Computed values

- In3BP3Sb (Amm2): r2SCAN hole effective mass mh* harmonically averaged over directions 0.118 m_e
- CaZn3SSe3 (P3m1): SCAN+rVV10 (remark: doubtful: the cell isn't fully relaxed) hole effective mass mh* harmonically averaged over directions 0.610 m_e
- SnPbGe4S2Te4 (Cm): LDA (remark: doubtful) hole effective mass mh* harmonically averaged over directions 0.107 m_e
- Li2ThSnSe4 (P2/m): SCAN (remark: doubtful) hole effective mass mh* harmonically averaged over directions 0.570 m_e
- TiRhP (F-43m): WC hole effective mass mh* harmonically averaged over directions 0.603 m_e
- Mg4CdZnO6 (P-3m1): mBJ hole effective mass mh* harmonically averaged over directions 1.880 m_e
- LiTaSe2 (P-6m2): SCAN+rVV10 hole effective mass mh* harmonically averaged over directions 0.847 m_e
- LiTaRuSi (F-43m): HLE17 (remark: doubtful) hole effective mass mh* harmonically averaged over directions 0.705 m_e
- Sr2Sc2O5 (P4/mmm): BLYP hole effective mass mh* harmonically averaged over directions 1.240 m_e, elastic modulus C11 147.2 GPa, elastic modulus C12 156.2 GPa, elastic modulus C13 57.39 GPa, elastic modulus C33 151.3 GPa
- ordered Sn0.75Ge0.25S2 (P1): PBEsol hole effective mass mh* harmonically averaged over directions 0.705 m_e, GH 9.76 GPa, aggregate Young's modulus Y (VRH) 24.02 GPa, max. Γ phonon freq. (computed cell) 393.9 cm^-1, energy relative to the composition-weighted average of SnS2 and GeS2 in their Pna21 forms -1.351 meV/atom, νH 0.231
- Li5InO4 (C2/m): PBEsol hole effective mass mh* harmonically averaged over directions 1.027 m_e, GH 33.85 GPa, aggregate Young's modulus Y (VRH) 88.27 GPa, νH 0.304, longitudinal wave velocity of the polycrystalline aggregate 5.999 km s⁻¹
- LaPdAs (F-43m): AM05 hole effective mass mh* harmonically averaged over directions 0.163 m_e, GH 26.45 GPa, aggregate Young's modulus Y (VRH) 72.45 GPa, elastic modulus C11 143.2 GPa, elastic modulus C12 67.37 GPa